Simulation summary

Ag2 In2 S3 Se1 (space group C2), +0.5% (001) biaxial strain | GGA-PBEsol (remark: without LO-TO splitting) | top zone-centre optical mode 306 cm-1
Cd1 Sb2 (space group P-3m1) | HSE | lowest Γ-point phonon frequency excluding acoustic modes (imaginary reported as negative) 84.93 cm-1
Al1 As3 N1 Sb3 (space group Cm), -3% (001) biaxial strain | GGA-PBEsol | maximum distance from Al to its first-shell neighbors 1.855 angstrom | out-of-plane strain ε<sub>⊥</sub> for the (001) orientation 2.832 %
Ge1 O6 Sn2 Sr1 (space group Imm2) | HSE | computed lowest direct bandgap 3.533 eV
Au1 Ga1 Hf4 N2 (space group P-6m2) | r²SCAN | electrical resistivity at 300 K 30.1 μΩ cm
Cu1 V2 Zn1 (space group P4mm), keeping the V<sub>2</sub>AuCu lattice | r²SCAN | electronic DOS in a window of about ±0.2 eV centered on the Fermi energy 0.953 states/eV per atom | average Fermi velocity 3.407 10⁵ m/s | direction-averaged Drude plasma frequency 4.917 eV | intraband plasma frequency ω<sub>p</sub> (E ∥ ab) 5.635 eV | free-carrier plasma energy in the c direction 3.002 eV | ρ<sub>0λ</sub> averaged over transport directions 7.960 10⁻¹⁶ Ω m²
Ca2 Ga1 In3 Te8 (space group Pm), +3.6% biaxial (010) strain at constant perpendicular cell length | HSE | average nearest-neighbor distance 2.846 angstrom | minimum first-shell distance around Ca 3.368 angstrom | maximum distance from Ca to its first-shell neighbors 3.886 angstrom
K2 Ni1 O2 S2 Sr2 (space group I4/mmm) | GGA-PBEsol | enthalpy of formation -1.43 eV/atom
Ca2Cu2AsSb (space group P-6m2) | HSE | single-crystal elastic constant C44 32.92 GPa | Poisson's ratio (Hill) 0.220 | longitudinal sound speed in the polycrystalline material 4.727 km/s | aggregate shear-wave velocity V<sub>S</sub> 2.831 km/s | θ<sub>D</sub> from the mean sound velocity 333.1 K
Ag1 Ni5 (space group Cmmm), keeping the Ni<sub>5</sub>In lattice | r2SCAN+rVV10 | electronic DOS in a window of about ±0.2 eV centered on the Fermi energy 1.267 states/eV per atom | electron spin polarization in an energy window around E<sub>F</sub> -76.42 % | highest spin magnetic moment among all atomic sites 0.786 Bohr magnetons
MgCdHgZnO4 (space group Cm) | GGA-PBEsol | volume 14.0 Å³ per atom
Ge1 S2 (space group P3<sub>1</sub>21), -0.75% (0001) biaxial strain | CHGNet 0.3.0 (machine-learned potential) (remark: without LO-TO splitting) | top zone-centre optical mode 325 cm-1
Pt5 Sn1 (space group P-62m) | r²SCAN | density 18.93 g/cm³ | average nearest-neighbor distance 2.789 angstrom | a-axis length 4.860 angstrom | c-axis length 4.693 angstrom | average distance from the Sn site to its 12 nearest neighbors 2.840 angstrom
Ag2 In1 Ni3 (space group R-3m) | GGA-PBEsol (remark: doubtful) | electrical resistivity at 300 K 20.9 μΩ cm
Ca3Cd2 (space group P-3m1) | PET-MAD-S 1.6 (machine-learned potential) | lowest Γ-point phonon frequency excluding acoustic modes (imaginary reported as negative) 72.36 cm-1
Ga2 In1 P3 (space group Cmc2<sub>1</sub>), -2.4% (100) biaxial strain | r²SCAN | a-axis length 4.003 angstrom | b-axis length 20.07 angstrom | c-axis length 6.352 angstrom | density 4.519 g/cm³ | average nearest-neighbor distance 2.357 angstrom | minimum first-shell distance around P 2.320 angstrom
Cu3Au-type Ni<sub>3</sub>Mn, keeping the Ni<sub>3</sub>Pd lattice | PET-OMat-S (machine-learned potential) | lowest Γ-point phonon frequency excluding acoustic modes (imaginary reported as negative) 186.8 cm-1
Al2 C1 O1 (space group P-4m2) | MACE-MPA-0 (machine-learned potential) | volume 11.3 Å³ per atom
As6 Ba1 Ca3 Sr2 (space group R32) | DFT-LDA | Hill shear modulus 28.22 GPa | VRH-averaged elastic modulus E 70.96 GPa | maximum phonon frequency at Γ (simulation cell) 233.2 cm-1 | enthalpy of mixing ΔH<sub>mix</sub> from the P-6m2 end members BaCaAs<sub>2</sub> and SrCaAs<sub>2</sub> 6.734 meV/atom | Poisson's ratio (Hill) 0.257 | longitudinal sound speed in the polycrystalline material 4.422 km/s
Ti3InN (space group Cmmm) | HSEsol+SOC | computed electronic band gap 0.00 eV
Au1 N2 Ti3 (space group P6<sub>3</sub>/mmc) | GGA-PBEsol | enthalpy of formation -1.46 eV/atom
As1 Ga4 P2 Sb1 (space group P3m1) | GFN1-xTB (tight binding) | single-crystal elastic constant C44 23.06 GPa | Poisson's ratio (Hill) 0.307 | calculated Vickers hardness (empirical relation) 4.179 GPa | longitudinal sound speed in the polycrystalline material 4.652 km/s | aggregate shear-wave velocity V<sub>S</sub> 2.457 km/s | θ<sub>D</sub> from the mean sound velocity 282.2 K
Cu1 Ge1 In2 Sr1 (space group I4mm) | GGA-PBEsol | lowest Γ-point phonon frequency excluding acoustic modes (imaginary reported as negative) 76.94 cm-1
Mo2 Ni1 Ru1 (space group P4/mmm) | BLYP | volume 14.6 Å³ per atom
Al1 Cd1 Lu1 Se3 Te1 (space group P1) | MACE-MPA-0 (machine-learned potential) | Hill shear modulus 11.47 GPa | VRH-averaged elastic modulus E 29.72 GPa | Poisson's ratio (Hill) 0.296 | longitudinal sound speed in the polycrystalline material 2.780 km/s | aggregate shear-wave velocity V<sub>S</sub> 1.497 km/s | θ<sub>D</sub> from the mean sound velocity 157.6 K
Li2In2TeSe3 (space group C2) | SCAN+rVV10 | electron effective mass 0.23 m₀
Cu1 Mo3 Ru2 (space group P4/mmm) | r²SCAN | c-axis resistivity–mean free path product 13.77 10⁻¹⁶ Ω m²
Mo1 P3 Re1 Ta1 (space group Cm) | r²SCAN | volume 14.7 Å³ per atom
Ba2 O6 Pt1 Ti1 (space group Fm-3m) | PET-OMat-S (machine-learned potential) | Hill shear modulus 83.65 GPa | VRH-averaged elastic modulus E 213.2 GPa | single-crystal elastic constant C11 257.9 GPa | single-crystal elastic constant C12 107.2 GPa | single-crystal elastic constant C44 89.68 GPa | Poisson's ratio (Hill) 0.274
O2 Se1 (space group Pmc2<sub>1</sub>), +1% uniaxial strain parallel to [010] | r2SCAN+D3(BJ) | lowest Γ-point phonon frequency excluding acoustic modes (imaginary reported as negative) 46.12 cm-1
Al2AsP (space group R3m) | r²SCAN | m<sub>h</sub>* (harmonic average over directions) 0.339 m₀
Mg2 Ni1 O3 (space group Immm), -0.5% uniaxial strain parallel to [100] | HSE | maximum phonon frequency at Γ (simulation cell) 582.2 cm-1 | highest spin magnetic moment among all atomic sites 1.717 Bohr magnetons | ΔE vs. the undeformed cell 0.226 meV/atom | uniaxial stress (+ tensile, − compressive) -1.593 GPa